A neutral gallium monovacancy (VGa) (site 4 of 4) in As6Ga4In3P (P1) (28-atom supercell) was studied in DFT (r2SCAN) (remark: doubtful: the moment doesn't fit the electron count, so bands are partly filled on this k-mesh), where its net spin magnetisation per cell equals 0.556 Bohr magnetons and its max. atomic spin moment m_s equals 0.104 Bohr magnetons.
HfB12 (Fm-3m) was studied in DFT (PBEsol), where its N(E) within ~0.4 eV of E_F equals 0.102 states/eV per atom.
Within DFT (r2SCAN), AgAu10Sb2Zn (I4/mmm) is found to have an atomic volume of 19.5 Å3/atom.
Within DFT (PBEsol), Co2FeNi5 (Cmmm) is found to have an enthalpy of mixing ΔH_mix from the Cmmm end members Co3Ni5 and Fe3Ni5 of 5.329 meV atom⁻¹, a Poisson's ratio ν_H in the Hill approximation of 0.292, a longitudinal sound velocity v_l (polycrystalline) of 6.404 km s⁻¹, a v_t (polycrystal) of 3.469 km s⁻¹ and a Θ_D (elastic) of 526.5 K.
Bi2CaMn2 (010) (P2_1/m) (8.1 Å thin film) was studied in DFT (r2SCAN) (remark: not the ground state), where its magnetization M equals 1.61 μB/atom.
Within r²SCAN+rVV10, the (100) surface of IrRhNi2 (I-4m2) (5.4 Å film) is found to have a surface energy σ of 3.15 J/m².
ClHSc (R-3m) was studied in r²SCAN+D3(BJ), where its a equals 3.468 Å and its unit cell dimension c equals 26.32 Å.
Within hybrid DFT (HSE06), a boron atom occupying a phosphorus lattice site (BP) in PPdSr (I4_1md) (1 in every 10 substituted) is found to have a N(E) within ~0.4 eV of E_F of 0.326 states/eV per atom.
Within DFT (PBEsol), BaNiSn (110) (P2_13) (9.7 Å thin film) is found to have a N(E) within ~0.2 eV of E_F of 0.547 states/eV per atom.
Ba2F6Mg (100) (I4/mmm) (8.0 Å thin film) was studied in DFT (PBEsol), where its calculated direct gap E_g,dir equals 6.087 eV.
The (11-20) surface of HfCu2 (P6/mmm) (6.3 Å film) was studied in hybrid DFT (HSE06), where its calculated electronic band gap equals 0.00 eV.
AsLa4Te3 (10-10) (R-3m) (3.8 Å thin film) was studied in DFT (r2SCAN), where its work function Φ equals 3.01 eV.
C2GeTi4Zn (P-6m2) was studied in DFT (r2SCAN), where its ΔH_f equals -0.80 eV atom⁻¹.
AgPd4 (001) (Immm) (6.9 Å thin film) was studied in PBEsol+DMFT, where its maximum long-time d-shell magnetic moment in the paramagnetic phase equals 0.149 Bohr magnetons, its largest instantaneous d-shell magnetic moment equals 0.695 Bohr magnetons and its effective mass enhancement equals 1.297.
An iridium atom occupying a platinum lattice site (IrPt) (4-fold site) in AlCa2Pt3Si4 (C222) (1 in every 9 substituted) was studied in DFT-LDA, where its N(E) within ~0.4 eV of E_F equals 0.387 states/eV per atom.
Neutral interstitial oxygen (O_i) in Ag4Al3Ca2Zn (P-4m2) (30 atoms per supercell, pure elements as reference) was studied in DFT-LDA (remark: doubtful: it includes the strain energy of another functional's geometry), where its formation energy E_f equals -3.97 eV.
A copper atom occupying an iron lattice site (CuFe) in FeNiPt2 (P4/mmm) (1 in every 8 substituted) was studied in DFT (r2SCAN), where its N(E) within ~0.4 eV of E_F equals 0.584 states/eV per atom, its spin polarization near the Fermi level equals -49.17 %, its net spin magnetisation per cell equals 36.91 Bohr magnetons and its max. atomic spin moment m_s equals 3.485 Bohr magnetons.
BiO4Sc (001) (P2/c) (5.3 Å thin film) was studied in MACE-MPA-0+D3(BJ) (machine-learned potential), where its surface energy σ equals 1.20 J/m².
Within hybrid DFT (HSE06), a molybdenum atom occupying a titanium lattice site (MoTi) in NiTi (Pnma) (1 in every 16 substituted) is found to have a N(E) within ~0.4 eV of E_F of 0.534 states/eV per atom.
The (010) surface of HfPdSi (P21/m) (3.9 Å film) was studied in hybrid DFT (HSE06), where its calculated electronic band gap equals 0.49 eV.
Cd3Mg2Se4Te2Zn (Cm) was studied in MACE-MPA-0 (machine-learned potential), where its v_t (polycrystal) equals 1.847 km s⁻¹ and its Θ_D (elastic) equals 198.2 K.
A neutral O interstitial in SrAu4Sb (F-43m) (24-atom cell, from the pure elements) was studied in hybrid DFT (HSE06) (remark: doubtful: it includes the strain energy of another functional's geometry), where its formation energy E_f equals -0.89 eV.
MoTa7 (I4/mmm) was studied in DFT (PBEsol) (remark: without LO-TO splitting), where its top zone-centre optical mode equals 196 cm⁻¹.
A strontium atom occupying a calcium lattice site (SrCa) in CaSi2 (I4_1/amd) (1 in every 18 substituted) was studied in hybrid DFT (HSE06) (remark: doubtful: it includes the strain energy of another functional's geometry), where its ΔE_sub equals 0.02 eV.